Task: estimate the r²SCAN+rVV10 result for monoclinic (P21/c) HfO2 with Ca on 6.25% of the cation sites and Ta on 12.5% of the cation sites (stress-free, one quasi-random Hf26Ta4Ca2O64 cell).
Answer: angle between the a and c axes of the monoclinic cell (β) 99.2 ° and cell volume divided by the number of cation sites 34.22 Å3

Task: estimate the RPBE + transition-state theory with a kT/h prefactor result for a dangling bond on an As atom bonded to three Ga, near the HfO2–GaAs(110) interface (1.2 Å into the GaAs from interface 2, the lower (110) face of GaAs against HfO2, total charge 0, reaction: As• + NH3 → As-NH2 + H) (remark: one path at one site in one model; the released atom ends up bonded, not free; more than one step, with one saddle converged; not checked against measurements).
Answer: log10(kf/s⁻¹) with zero-point energy correction at 125 °C -11.0 and log10(kf/s⁻¹) with zero-point energy correction at 400 °C -1.0

Q: What does rev-vdW-DF2 give for an ordered monolayer of the phosphonic acid C18H39O3P (R-PO(OH)2 → RPO3H* + ½ H2, R = octadecyl) on bare Ru(0001) substrate (grafting density 3.17 molecules/nm², 1 per simulation cell) (remark: this kind of calculation missed its lab check)?
A: The d_SAM (top uncoated-surface atom to top adsorbate atom, excl. H) is 15.7 Å.

Task: estimate the optB86b-vdW on r²SCAN geometries result for vacancy-assisted palladium migration in iridium monosilicide (IrSi) (Pnma) (at an Ir lattice site with a paired Ir vacancy, cell axes ordered b < a < c) (remark: the same calculation in r2SCAN missed its lab check; an upper bound).
Answer: activation energy for diffusion with a frozen-in vacancy concentration 2.88 eV